[PBEsol] RuCuZn2 (#225): lowest Γ-point phonon frequency excluding acoustic modes (imaginary reported as negative) = 166.9 cm^-1
[PBEsol] θ-Al2O3, Ge dopant on an O site (site 2 of 3), site fraction 1/36: energy of substitution = 11.80 eV
[PBEsol] MnNi3TeSe3 (#160): volume per atom = 19.1 Å3/atom
[B3PW91] Hg3SSe2 (#9) (remark: doubtful: the run may have ended in a false, metastable or unconverged electronic or spin state): theoretical energy gap = 0.51 eV
[HSE12s] Si2Se, atomically thin sheet: CBM depth below vacuum = 4.62 eV
[HSEsol] SrMnSb2(101) (#129), film thickness 4.1 Å (remark: not the ground state; doubtful): vacuum work function = 3.82 eV
[r2SCAN] Zr2AuAg (I4/mmm), In substituting for Au, 1 in 8: electronic density of states near the Fermi level (within about 0.4 eV) = 0.931 states/eV per atom
[MVS] MgVO3 (#63), Sc dopant on a vanadium site, site fraction 1/8: net μ_spin per cell = 5.998 μB, largest local magnetic moment (spin contribution) = 0.982 μB